Calculated properties

Crystal & Case & Theory & Remark & Result \\
\hline
amorphous Si3N4 with 4.3 NH2 and 4.3 NH per nm² & reaction N-H* + Ru(dmpd)2 → N-Ru(dmpd)* + Hdmpd (Ru(dmpd)2 = bis(2,4-dimethylpentadienyl)ruthenium) at a full inhibitor layer of acetylacetone (enol) (bound by Hacac + NH2* → C5H7O2* + NH3; 3.4 per nm²), less one molecule per cell,, 1.16 nm² cell & r²SCAN+rVV10 & one patch of a glass that a learned potential made; the slab has a lower form & Bader partial charge on the reacting N atom in the transition-state structure -1.73 e; Bader partial charge on the reacting H atom in the transition-state structure 0.22 e; Bader partial charge on the reacting Ru atom in the transition-state structure 0.83 e; Bader partial charge on the reacting C atom in the transition-state structure -0.18 e \\
amorphous HfO2 with 6.7 OH/nm² & reaction C4H10N* + H2O → BuNH2 + OH* at a full inhibitor layer of butylamine (bound by BuNH2 + OH* → C4H10N* + H2O; 4.2 per nm²), surface cell area 1.19 nm² & r²SCAN+rVV10 & an unconfirmed saddle; one patch of a glass that a learned potential made & Bader partial charge on the reacting N atom in the transition-state structure -1.29 e; Bader partial charge on the reacting O atom in the transition-state structure -1.24 e; Bader partial charge on the reacting H atom in the transition-state structure 0.60 e \\